Simulation summary

Within r2SCAN on HSE06 geometries, the Ge_Y-N_O associate in C-type yttrium oxide (charge -1, spin 1/2, on the Y site with 6 O at a mean 2.28 Å, about C1 symmetry, nucleus: Y with 5 O at 2.24 to 2.35 Å and 1 N at 2.30 Å, 3.64 Å from the atom with the most spin) (remark: this charge is never the stable one) is found to have a N↑ − N↓ in the atom's Voronoi cell of 0.018 electrons.
The Be_Si-Ge_Si associate in 4H-silicon carbide (4H polytype, charge -1, spin 1/2, on the hexagonal site of Si and the hexagonal site of Si, about C1 symmetry, nucleus: Si with 4 C at 1.85 to 1.90 Å, 1.85 Å from the atom with the most spin, mean of 2 alike) was studied in DFT-HSE06, where its N↑ − N↓ in the atom's Voronoi cell equals 0.004 electrons, its s-orbital spin population in the atom's PAW sphere equals -0.003 electrons, its atomic p spin population ρp (PAW sphere) equals -0.007 electrons and its integrated d spin density inside the atomic PAW sphere equals 0.009 electrons.
Within DFT-HSE06, the point defect Ca_Sn in cassiterite (tin dioxide) (charge +1, spin 3/2, about Cs symmetry, nucleus: Sn with 6 O at 1.98 to 2.13 Å, 2.13 Å from the atom with the most spin) (remark: the ground state is unsure) is found to have a N↑ − N↓ in the atom's Voronoi cell of -0.007 electrons, a s-orbital spin population in the atom's PAW sphere of -0.003 electrons, an atomic p spin population ρp (PAW sphere) of -0.007 electrons, an integrated d spin density inside the atomic PAW sphere of -0.003 electrons and a f-orbital spin population in the atom's PAW sphere of 0.001 electrons.
The point defect La_Hf in ferroelectric orthorhombic hafnium oxide (charge 0, spin 1/2, about C1 symmetry, nucleus: Hf with 7 O at 2.03 to 2.27 Å, 4.01 Å from the atom with the most spin) was studied in r2SCAN on HSE06 geometries (remark: a lower, rearranged state exists; the electron may be partly the host's own), where its N↑ − N↓ in the atom's Voronoi cell equals 0.006 electrons.
Within r2SCAN on HSE06 geometries, the Ga_Hf-Si_Hf associate in HZO in Pc (polar orthorhombic phase, Hf and Zr in alternate (001) planes, charge 0, spin 1/2, about C1 symmetry, nucleus: Zr with 7 O at 2.04 to 2.33 Å, 3.45 Å from the atom with the most spin) (remark: a lower, rearranged state exists) is found to have a N↑ − N↓ in the atom's Voronoi cell of -0.002 electrons.
The Sn_C-V_C associate in diamond (carbon) (charge +1, spin 1/2, about C2h symmetry, nucleus: C with 4 C at 1.51 to 1.56 Å, 1.51 Å from the atom with the most spin, mean of 4 alike) was studied in r2SCAN on HSE06 geometries, where its N↑ − N↓ in the atom's Voronoi cell equals 0.003 electrons.
The Li_Ga-P_N associate in wurtzite gallium nitride (charge -1, spin 1/2, about C3v symmetry, nucleus: P with 3 Ga at 2.24 Å and 1 Li at 2.37 Å, part of the defect and with the most spin) was studied in DFT-HSE06, where its N↑ − N↓ in the atom's Voronoi cell equals 0.517 electrons, its s-orbital spin population in the atom's PAW sphere equals 0.033 electrons, its atomic p spin population ρp (PAW sphere) equals 0.308 electrons and its integrated d spin density inside the atomic PAW sphere equals -0.002 electrons.
Within r2SCAN on HSE06 geometries, the point defect Bi_Si in beta-silicon nitride (charge 0, spin 1/2, about Cs symmetry, nucleus: Si with 4 N at 1.67 to 1.75 Å, 1.67 Å from the atom with the most spin, mean of 2 alike) (remark: this charge is never the stable one) is found to have a N↑ − N↓ in the atom's Voronoi cell of 0.004 electrons.
Within PBEsol on HSE06 geometries, the F_O-F_O associate in α-quartz germanium dioxide in P3_121 (charge -1, spin 1/2, about C1 symmetry, nucleus: F with 1 Ge at 1.83 Å, part of the defect, 1.83 Å from the atom with the most spin) (remark: this charge is never the stable one) is found to have a N↑ − N↓ in the atom's Voronoi cell of 0.014 electrons.
Within PBEsol on HSE06 geometries, the Si_Hf-V_O associate in zircon-type hafnium silicate (charge -1, spin 1/2, about C1 symmetry, nucleus: Hf with 7 O at 2.06 to 2.32 Å, 3.92 Å from the atom with the most spin) is found to have a N↑ − N↓ in the atom's Voronoi cell of 0.015 electrons.
Within r2SCAN on HSE06 geometries, the V_O-H_i associate in θ-alumina (charge 0, spin 1/2, on the O site with 3 Al at a mean 1.79 Å, about Cs symmetry, nucleus: Al with 1 H at 1.72 Å and 5 O at 1.85 to 2.01 Å, 3.37 Å from the atom with the most spin) (remark: this charge is never the stable one) is found to have a N↑ − N↓ in the atom's Voronoi cell of 0.056 electrons.
Cd on Ge's site in diamond-cubic Ge in Fd-3m (at the measured lattice, charge -1, spin 1/2, about Cs symmetry, nucleus: Ge with 3 Ge at 2.42 to 2.43 Å and 1 Cd at 2.58 Å, with the most spin) was studied in r2SCAN on HSE06 geometries (remark: probably depends on the cell's size; sensitive to the k-mesh), where its N↑ − N↓ in the atom's Voronoi cell equals 0.174 electrons.
The Cu_Zn-Li_i associate in wurtzite zinc oxide in P6_3mc (charge +1, spin 1/2, about C1 symmetry, nucleus: Cu with 4 O at 1.87 to 2.29 Å and 1 Li at 2.41 Å, part of the defect and with the most spin) was studied in DFT-HSE06, where its N↑ − N↓ in the atom's Voronoi cell equals 0.769 electrons, its s-orbital spin population in the atom's PAW sphere equals 0.010 electrons, its atomic p spin population ρp (PAW sphere) equals 0.007 electrons and its integrated d spin density inside the atomic PAW sphere equals 0.744 electrons.
Mg on In's site next to P on In's site in zinc-blende InP in F-43m (charge 0, spin 1/2, about C1 symmetry, nucleus: P with 1 P at 2.27 Å and 3 In at 2.61 to 2.65 Å, 4.05 Å from the atom with the most spin) was studied in DFT-HSE06, where its N↑ − N↓ in the atom's Voronoi cell equals 0.074 electrons, its s-orbital spin population in the atom's PAW sphere equals 0.005 electrons, its atomic p spin population ρp (PAW sphere) equals 0.029 electrons and its integrated d spin density inside the atomic PAW sphere equals 0.002 electrons.
The point defect Pd_Zr in monoclinic zirconia in P2_1/c (charge +2, spin 1, about C1 symmetry, nucleus: Zr with 7 O at 2.03 to 2.33 Å, 2.33 Å from the atom with the most spin) was studied in DD-PBE0 on HSE06 geometries (remark: a lower, rearranged state exists), where its N↑ − N↓ in the atom's Voronoi cell equals -0.021 electrons.
The Sn_Si-Ni_i associate in c-silicon (charge +1, spin 1/2, about Cs symmetry, nucleus: Ni with 5 Si at 2.26 to 2.38 Å and 1 Sn at 2.52 Å, part of the defect and with the most spin) was studied in r2SCAN on HSE06 geometries (remark: sensitive to the k-mesh), where its N↑ − N↓ in the atom's Voronoi cell equals 0.166 electrons.
Within DD-PBE0 on HSE06 geometries, the Zr_Si-F_i associate in alpha-quartz silica (charge 0, spin 1/2, about C1 symmetry, nucleus: Zr with 4 O at 1.91 to 2.16 Å and 1 F at 2.07 Å, part of the defect, 2.16 Å from the atom with the most spin) is found to have a N↑ − N↓ in the atom's Voronoi cell of -0.010 electrons.
The Al_Ti-H_i associate in antiferrodistortive strontium titanate (charge +1, spin 1/2, about C1 symmetry, nucleus: Sr with 1 H at 2.44 Å and 11 O at 2.54 to 2.87 Å, 2.85 Å from the atom with the most spin) was studied in DFT-HSE06 (remark: some of the distortion may be the host's own), where its N↑ − N↓ in the atom's Voronoi cell equals -0.005 electrons, its s-orbital spin population in the atom's PAW sphere equals -0.003 electrons, its atomic p spin population ρp (PAW sphere) equals -0.001 electrons and its integrated d spin density inside the atomic PAW sphere equals -0.003 electrons.
Vanadium (V, which isn't a vacancy) on Al's site in wurtzite AlN in P63mc (charge -1, spin 3/2, about C1 symmetry, nucleus: V with 4 N at 2.06 to 2.11 Å, part of the defect and with the most spin) was studied in PBEsol on HSE06 geometries, where its N↑ − N↓ in the atom's Voronoi cell equals 2.400 electrons.
Within r2SCAN on HSE06 geometries, the point defect Co_i in zinc-blende SiGe in F-43m (an ordered alloy, charge 0, spin 3/2, about Td symmetry, nucleus: Co with 4 Si at 2.44 to 2.45 Å and 6 Ge at 2.80 to 2.81 Å, part of the defect and with the most spin) is found to have a N↑ − N↓ in the atom's Voronoi cell of 1.835 electrons.
Al on Ga's site next to Be on Ga's site in β-Ga2O3 in C2/m (charge +1, spin 1, on the Ga site with 4 O at a mean 1.84 Å and the Ga site with 6 O at a mean 2.00 Å, about C1 symmetry, nucleus: Ga with 4 O at 1.81 to 1.93 Å, 3.37 Å from the atom with the most spin) was studied in PBEsol on HSE06 geometries, where its N↑ − N↓ in the atom's Voronoi cell equals -0.004 electrons.
Within DFT-HSE06, the point defect Cr_Si in sinoite (disilicon dinitride oxide) (charge 0, spin 1, about C1 symmetry, nucleus: Si with 1 O at 1.62 Å and 3 N at 1.71 to 1.73 Å, 3.14 Å from the atom with the most spin) is found to have a N↑ − N↓ in the atom's Voronoi cell of 0.008 electrons, a s-orbital spin population in the atom's PAW sphere of 0.002 electrons, an atomic p spin population ρp (PAW sphere) of 0.004 electrons and an integrated d spin density inside the atomic PAW sphere of 0.002 electrons.
The point defect Ir_Ga in cubic gallium arsenide (charge 0, spin 1, about Cs symmetry, nucleus: Ga with 4 As at 2.45 to 2.47 Å, 4.04 Å from the atom with the most spin, mean of 3 alike) was studied in PBEsol on HSE06 geometries (remark: the ground state is unsure), where its N↑ − N↓ in the atom's Voronoi cell equals 0.033 electrons.